| compound | system | method | remark | result |
|---|---|---|---|---|
| the aqueous cleavage of the Si-N bond of Si(NH2)3-N(SiH3)2 (a cluster model of silicon nitride) by HF with H3PO4 | 3 further explicit waters, etchant at 1 mol/L, its parts already together, associative path | ωB97M-V/SMD//B3LYP-D4 | this method missed its lab check | electronic energy of INT3 (adduct) relative to the separated reactants -226.1 kJ/mol; electronic energy ΔE of transition state 4 (H transfer) with respect to the free reactants -170.2 kJ/mol; electronic energy of INT4 (adduct) relative to the separated reactants -183.8 kJ/mol; electronic energy change from the separated reactants to the fifth transition state (silicon–nitrogen bond cleavage) -156.5 kJ/mol; relative electronic energy of the product complex (separated reactants set to zero) -204.3 kJ/mol |
| aqueous cleavage of the Si-O bond of Si(OH)2-O in the ring Si(OH)2O(Si(OH)2O)3 (a cluster model of SiO2) by HF with H3O⁺ | associative reaction path, 1 M etchant as a preformed complex, 3 added explicit waters | ωB97M-V/SMD//B3LYP-D4 | this method missed its lab check | electronic energy of INT3 (adduct) relative to the separated reactants -44.7 kJ/mol; electronic energy change from the isolated reactants to the fourth TS (cleavage of the silicon–oxygen bond) -47.0 kJ/mol; relative electronic energy of the product complex (separated reactants set to zero) -72.0 kJ/mol |
| Si–O bond cleavage in the silicon oxynitride cluster model Si(OSiH$_{3}$)$_{2}$(NH$_{2}$)-OSiH$_{3}$ by HF together with H$_{3}$O⁺ in aqueous solution | associative reaction path, 1 M etchant as a preformed complex, 3 added explicit waters | ωB97M-V/SMD//B3LYP-D4 | this method missed its lab check | electronic energy of INT3 (adduct) relative to the separated reactants -114.4 kJ/mol; electronic energy change from the isolated reactants to the fourth TS (cleavage of the silicon–oxygen bond) -92.6 kJ/mol; relative electronic energy of the product complex (separated reactants set to zero) -113.4 kJ/mol |
| Si–O bond-breaking reaction in aqueous HF$_{2}$⁻ etching of strained SiO$_{2}$, modeled at SiF$_{2}$-O in the ring cluster SiF$_{2}$O(SiH$_{2}$O)$_{2}$ | microsolvated by 3 extra waters, 1 mol/L etchant, associative route | ωB97M-V/SMD//B3LYP-D4 | this method missed its lab check | electronic energy of INT3 (adduct) relative to the separated reactants -55.0 kJ/mol; electronic energy of the fourth transition state relative to the separated reactants (Si-O breaks and H transfer) -54.7 kJ/mol; relative electronic energy of the product complex (separated reactants set to zero) -104.9 kJ/mol |
| the aqueous cleavage of the Si-N bond of Si(NH2)3-NHSiF3 (a cluster model of silicon nitride) by HF | 3 further explicit waters, etchant at 1 mol/L, associative path | ωB97M-V/SMD//B3LYP-D4 | this method missed its lab check | electronic energy of INT3 (adduct) relative to the separated reactants -142.1 kJ/mol; electronic energy change from the isolated reactants to the fourth TS (cleavage of the silicon–nitrogen bond) -58.9 kJ/mol; relative electronic energy of the product complex (separated reactants set to zero) -135.9 kJ/mol |
| the aqueous oxidation of the Ge-Si bond of Ge(SiH3)(OH)2-SiH3 (a cluster model of SiGe) by HO2⁻ | 2 further explicit waters, etchant at 1 mol/L, multistep oxidation | ωB97M-V/SMD//B3LYP-D4 | this method missed its lab check | electronic energy of the third intermediate relative to the separated reactants (with the bond broken and nothing in its place) -85.1 kJ/mol; electronic energy of the fourth transition state relative to the separated reactants (Ge-O forms and O-O breaks) -38.5 kJ/mol; relative electronic energy of the product complex (separated reactants set to zero) -526.4 kJ/mol |
| splitting of the silicon model compound SiH$_{2}$(OH)-SiF$_{3}$ at the Si-Si bond by the HF$_{2}$⁻ anion in water | microsolvated by 3 extra waters, 1 mol/L etchant, associative route | ωB97M-V/SMD//B3LYP-D4 | this method missed its lab check | electronic energy of the third intermediate relative to the separated reactants (with the bond broken and a new group on the center) -81.8 kJ/mol; electronic energy ΔE of transition state 4 (H transfer) with respect to the free reactants -79.7 kJ/mol; relative electronic energy of the product complex (separated reactants set to zero) -190.7 kJ/mol |
| Si–N bond cleavage by HF at Si(NH$_{2}$)$_{2}$-NH in the Si(NH$_{2}$)$_{2}$NH(SiH$_{2}$NH)$_{3}$ ring (silicon nitride cluster model) in aqueous solution | microsolvated by 3 extra waters, 1 mol/L etchant, associative route | ωB97M-V/SMD//B3LYP-D4 | this method missed its lab check | electronic energy of INT3 (adduct) relative to the separated reactants -69.2 kJ/mol; electronic energy change from the isolated reactants to the fourth TS (cleavage of the silicon–nitrogen bond) -64.0 kJ/mol; relative electronic energy of the product complex (separated reactants set to zero) -148.5 kJ/mol |
| Si–N bond-breaking reaction between OH⁻ and a cluster mimicking silicon nitride (Si(OH)$_{3}$-NH$_{2}$) under aqueous conditions | microsolvated by 4 extra waters, 1 mol/L etchant, associative route | ωB97M-V/SMD//B3LYP-D4 | this method missed its lab check | electronic energy of INT3 (adduct) relative to the separated reactants -85.3 kJ/mol; electronic energy change from the isolated reactants to the fourth TS (cleavage of the silicon–nitrogen bond) -77.9 kJ/mol; relative electronic energy of the product complex (separated reactants set to zero) -124.8 kJ/mol |
| aqueous cleavage of the Si-O bond of SiF3-OGe(OH)3 (a cluster model of SiGe's oxide) by water (helped by H3PO4) | microsolvated by 3 extra waters, 1 mol/L etchant, associative route | ωB97M-V/SMD//B3LYP-D4 | this method missed its lab check | electronic energy of INT3 (adduct) relative to the separated reactants -58.4 kJ/mol; electronic energy ΔE of transition state 4 (H transfer) with respect to the free reactants -41.6 kJ/mol; electronic energy of INT4 (adduct) relative to the separated reactants -62.9 kJ/mol; electronic energy of the fifth transition state relative to the separated reactants (H transfer) -46.9 kJ/mol; electronic energy ΔE of intermediate 5 (adduct) with respect to the free reactants -47.6 kJ/mol; electronic energy of the sixth transition state relative to the separated reactants (Si-O breaks) -44.5 kJ/mol |